Q: What does rev-vdW-DF2 give for Rh(CH2CHCH2)2* → Rh(CH2CHCH2)* + CH2CHCH2* on Rh(100) (remark: this method puts whole depositions too far uphill)?
A: The reaction energy (each species adsorbed separately) is -0.07 eV.

Q: What does HSE06-D3(BJ)//r²SCAN+rVV10 give for the etch step (*Si)2(*SiBr)SiBr + F(g) → (*Si)2SiBrF + *SiBr• (F• breaking the Si-Si dimer bond) on Si(100)-(2×1), with one Br on each dimer atom (1.18 nm² cell) (remark: not checked against measurements; other bonds change too)?
A: The reaction energy (from the separated reactants to the product) is -3.02 eV.

Task: estimate the RPBE//rev-vdW-DF2 result for the reaction Al(iPr-amd)I2* → AlI2* + iPr-amd* on Al/Cu-terminated η2-CuAl(001) (axes b < c < a) (iPr-amd: N,N'-diisopropylacetamidinate) (remark: this method puts whole depositions too far uphill).
Answer: reaction energy (each species adsorbed separately) -0.29 eV

Task: estimate the r²SCAN+rVV10//rev-vdW-DF2 result for the reaction HfCp2(NH)Cl2* → HfCp2(NH)Cl* + Cl* on Hf/N-terminated HfN(100) (remark: this method puts whole depositions too far uphill).
Answer: reaction energy (each species adsorbed separately) -0.85 eV